Simulation summary

At the r2SCAN level, tetragonal TiIr₂Pd in P4/mmm shows a volume-normalized absorption cross section of a small nanosphere in water (400–700 nm) of 6.0 μm²/μm³ and a volume-normalized absorption cross section of a small nanosphere in water (700–1350 nm) of 2.9 μm²/μm³.
According to r2SCAN, lanarkite-type Pb₂MoO₅ has a 44 component of the elastic stiffness tensor in Voigt notation of 7.0 GPa, a 55 component of the elastic stiffness tensor in Voigt notation of 21.3 GPa, a 66 component of the elastic stiffness tensor in Voigt notation of 13.4 GPa, a 15 component of the elastic stiffness tensor in Voigt notation of 3.4 GPa, a 25 component of the elastic stiffness tensor in Voigt notation of 4.6 GPa and a 35 component of the elastic stiffness tensor in Voigt notation of -15.9 GPa.
At the r2SCAN level, SrAg6Al6 in Immm shows an unscreened Drude ħω_p of 4.54 eV, a lowest of the three principal unscreened plasma energies of 4.48 eV, a position of the lowest plasmon resonance of 11.73 eV, a plasmonic quality factor −ε1/ε2 at 633 nm of 0.64, an αs (opaque sample) of 30 % and a visible light transmittance of a 10 nm film of 21 %.
At the r2SCAN level, orthorhombic CaInGa₃ in Pmn2₁ shows a resistivity–mean free path product along the worst axis of 35.8 ×10⁻¹⁶ Ω m².
At the r2SCAN level, tetragonal SrIn₃Ga in I4mm shows a 4p orbital population per Ga atom (occupied states) of 2.5 and an occupied Ga 4p band centre relative to EF of -3.12 eV.
According to r2SCAN+U, cubic Ba₂LaFeO₆ in Fm-3m has a bulk/shear modulus ratio of 2.21, a P-wave velocity VP of 5.76 km/s, a transverse sound velocity of 3.06 km/s, a vm of 3.42 km/s, a Debye temperature TD of 414 K and a minimum lattice thermal conductivity of 1.1 W m-1 K-1.
At the r2SCAN level, Ti2BC in Cmcm shows a 11 component of the elastic stiffness tensor in Voigt notation of 442 GPa, a 12 component of the elastic stiffness tensor in Voigt notation of 143 GPa, a 13 component of the elastic stiffness tensor in Voigt notation of 106 GPa, a 22 component of the elastic stiffness tensor in Voigt notation of 409 GPa, a 23 component of the elastic stiffness tensor in Voigt notation of 96.2 GPa and a 33 component of the elastic stiffness tensor in Voigt notation of 492 GPa.
According to r2SCAN, tetragonal Mo₂FePt in P4/mmm has a 11 component of the elastic stiffness tensor in Voigt notation of 483 GPa, a 12 component of the elastic stiffness tensor in Voigt notation of 83.4 GPa, a 13 component of the elastic stiffness tensor in Voigt notation of 177 GPa, a 33 component of the elastic stiffness tensor in Voigt notation of 329 GPa, a 44 component of the elastic stiffness tensor in Voigt notation of 168 GPa and a 66 component of the elastic stiffness tensor in Voigt notation of 59.1 GPa.